DFT results

According to OFR2, VMoWS4 [Cm] (remark: not the ground state) has a magnetization M of 0.39 μ_B/atom. At the PBEsol+SOC level, Co4Al4SiGe3 [I4mm] shows a magnetization M of 0.14 μ_B/atom. According to vdW-DF-cx, L12 Fe3Ga (+1.5% [001]/[110] shear strain) has a magnetization M of 1.71 μ_B/atom. According to r²SCAN, Co3N [P-6m2] has a magnetization M of 0.95 μ_B/atom. According to mBEEF, Ta2WCo [Fm-3m] has a magnetization M of 0.30 μ_B/atom. At the r2SCAN+rVV10 level, MoInOCl4 [C2] shows a magnetization M of 0.14 μ_B/atom. According to GGA-PBEsol, CsAuMnTe2 [Cmme] (in the CsAuHgTe2 lattice) has a magnetization M of 1.00 μ_B/atom. At the LDA+U level, CuZn2As2O8 [P-1] shows a magnetization M of 0.08 μ_B/atom. At the BLYP level, MoCo5 [Cmmm] (in the MoPd5 lattice) (remark: doubtful) shows a magnetization M of 0.96 μ_B/atom. According to HSE06, YCo2P2 [Fmmm] has a magnetization M of 0.36 μ_B/atom. According to GGA-PBEsol, CoMn [Pm-3m] has a magnetization M of 1.99 μ_B/atom. According to HSE06, MoRh2Al [I4/mmm] has a magnetization M of 0.21 μ_B/atom. According to LDA, GeCu2O4 [C2/c] (+1.2% uniaxial strain along [100]) has a magnetization M of 0.00 μ_B/atom. At the HLE17 level, FeGeO3 [Pmma] (in the CuGeO3 lattice) shows a magnetization M of 0.80 μ_B/atom. According to GGA-PBEsol, Nb3Ru6MnFe2 [Immm] has a magnetization M of 1.09 μ_B/atom. At the r2SCAN+rVV10 level, Pd6FeCoAg4 [I4/mmm] (remark: not the ground state) shows a magnetization M of 0.54 μ_B/atom.